Simulation summary

C1 Nb4 S3 [P3m1, No. 156] by DFT (LDA) → near-Fermi-level density of states (DOS, window half-width ≈ 0.4 eV) 0.628 states/eV per atom